According to r2SCAN meta-GGA, a (001)-oriented slab of BaNiGe (about 8 Å thick (on the ordered crystal's own axes)) has a work function of 4.07 eV.
According to optB88-vdW, a (010)-oriented slab of Co5Pt6Cu (about 11 Å thick ({110} on the underlying tetragonal axes), with Ir for the outermost Co) has a work function of 5.73 eV.
According to HSE06 hybrid DFT, Sc3Se2S(001) in Immm (22.8 Å film) has a work function of 3.01 eV.
According to DFT (PBEsol), Ti2In(11-20) in P63/mmc (7.0 Å film) has a work function of 4.46 eV.
At the DFT (PBEsol) level, the (100) surface of WPd2 in Immm (5.5 Å film) shows a work function of 4.80 eV.
At the r2SCAN meta-GGA level, the (11-20) surface of TiCuAl in P-6m2 (8.4 Å film) shows a work function of 4.51 eV.
At the DFT (PBEsol) level, Ir2Cu3Al3(11-20) in P3m1 (8.3 Å film) shows a work function of 4.77 eV.
At the DFT (PBEsol) level, Y5SiSe5(100) in C2/m (18.2 Å film) shows a work function of 3.50 eV.
According to HSE06 hybrid DFT, RhCoZnSn(110) in F-43m (8.6 Å film) (remark: doubtful) has a work function of 4.66 eV.
According to HSE06 hybrid DFT, the (100) surface of In5P3Sb2 in C2 (4.8 Å film) has a work function of 4.16 eV.
According to HSE06 hybrid DFT, Rh6Zn5B(001) in Immm (12.2 Å film) has a work function of 4.58 eV.
At the HSE06 hybrid DFT level, Ta8Pt(100) in I4/mmm (19.2 Å film) shows a work function of 3.90 eV.
At the r2SCAN meta-GGA level, a (010)-oriented slab of Al2Cu (about 8 Å thick ({110} on the underlying cubic axes), with Ru for the outermost Cu) shows a work function of 4.36 eV.
According to HSE06 hybrid DFT, the (10-10) surface of La6ZnBi2 in P-62m (22.4 Å film) has a work function of 2.72 eV.
At the DFT (PBEsol) level, an atomically thin sheet of RuTlOCl4 shows a work function of 6.48 eV.
According to DFT-LDA, Sc4IrBi2(101) in I4/mcm (12.3 Å film) has a work function of 3.85 eV.
According to DFT-LDA, CaCo2SiP(100) in I4mm (7.6 Å film) has a work function of 4.36 eV.
According to DFT-LDA, Br substituting for Se (next to 2 Mo and 1 Sn) in a sheet of SnMoSe4 (1 in 24) has a work function of 5.64 eV.
At the OFR2 level, the (101) surface of Sc4RuZn in P4/mmm (12.4 Å film) shows a work function of 3.01 eV.
According to DFT (PBEsol), Pd8Al2Sb(100) in C2/m (19.8 Å film) has a work function of 4.61 eV.
At the BLYP level, TiTaNbIr(110) in F-43m (11.2 Å film) shows a work function of 4.02 eV.
At the DFT (PBEsol) level, Ti2C(100) in Pnma (5.0 Å film) shows a work function of 2.92 eV.
At the r2SCAN meta-GGA level, ZrCuAl(10-10) in P-62m (22.7 Å film) shows a work function of 3.56 eV.
According to HSE06 hybrid DFT, CrSi2(010) in Fddd (9.5 Å film) (remark: doubtful) has a work function of 4.51 eV. Experimentally, CrSi2 (P6222) has a work function of 3.9 eV (approximate mid-value of reported values).
According to r2SCAN meta-GGA, Ta5W(110) in P4/mmm (9.2 Å film) has a work function of 4.85 eV.
At the r2SCAN meta-GGA level, a (10-10)-oriented slab of ScInTe2 (about 11 Å thick (on the ordered crystal's own axes), with Au for the outermost In) (remark: doubtful: the cells may differ in a second way, such as a distortion that only some of them made, so their differences needn't come from the stated change) shows a work function of 4.80 eV.
According to r2SCAN meta-GGA, an atomically thin sheet of ScIBr in P21/m (3 layers) has a work function of 3.26 eV.
At the DFT (PBEsol) level, Ir2Ni(010) in Immm (12.9 Å film) shows a work function of 5.58 eV.
At the DFT (PBEsol) level, La3Au2Ag3(10-10) in P-62m (19.3 Å film) shows a work function of 3.14 eV.
At the EV93 level, Ti2MoPd(110) in Fm-3m (4.4 Å film) shows a work function of 3.72 eV.
According to r2SCAN meta-GGA, the (001) surface of TiPdSi in Pnma (3.7 Å film) has a work function of 3.74 eV.
At the r2SCAN meta-GGA level, Mn2Pd6Ag(100) in C2/m (8.2 Å film) (remark: not the ground state) shows a work function of 4.35 eV.